## Cr3 O4 Zn1 (Cm)
r²SCAN results
area of the smallest interface cell matching the GaN(0001) substrate to within 2%: 106 Å²
strain ε at the optimal simple lattice match with GaN(0001): 4.4 %